DFT results

Crystal & System & Functional & Remark & Lower-bound Δlog₁₀(uptake rate) at 400 °C (Cl-terminated SiGe minus SiO$_2$) & Lower-bound Δlog₁₀(uptake rate) at 500 °C (Cl-terminated SiGe minus SiO$_2$) & Lower-bound Δlog₁₀(uptake rate) at 600 °C (Cl-terminated SiGe minus SiO$_2$) & log10 uptake rate ratio (Cl-terminated SiGe over SiO$_2$, 400 °C, upper bound) & log10 uptake rate ratio (Cl-terminated SiGe over SiO$_2$, 500 °C, upper bound) & log10 uptake rate ratio (Cl-terminated SiGe over SiO$_2$, 600 °C, upper bound) \\
\hline
Cl-terminated Si$_{0.5}$Ge$_{0.5}$(100)(2×1) (one Cl per dimer atom) vs. amorphous SiO$_2$ with 4.1 OH/nm² & initial uptake of SiCl4 with no inhibitor, precursor at 10 Pa & transition-state theory on rev-vdW-DF2//r2SCAN+rVV10 (no better than guessing on published processes) & this method missed its lab check on sticking probabilities; first steps on ideal surfaces, not a film's selectivity; one patch of a glass that a learned potential made; the limits are for a further step that takes 1 s or no time; the reference surface relaxed to a lower form; the slab has a lower form; this approach missed its lab check on selectivity & -17.9 & -17.2 & -16.6 & -14.1 & -12.1 & -10.6 \\